formula & space group & system & method & result \\
\hline
CoS$_2$O$_6$F$_2$ (cobalt(II) fluorosulfate) & P$\bar{3}$ & isolated sheet, 2L & rVV10 & ionization energy 6.56 eV \\
Y$_3$Fe$_4$Si$_4$ & I$\bar{4}$2m & point defect Sc$_{\mathrm{Y}}$, sublattice concentration 1/9 & r2SCAN & a 7.088 Å; c-axis length 6.989 Å; average distance from the impurity site to the 8 nearest atoms 2.835 Å; volumetric strain based on volume per atom -0.921 % \\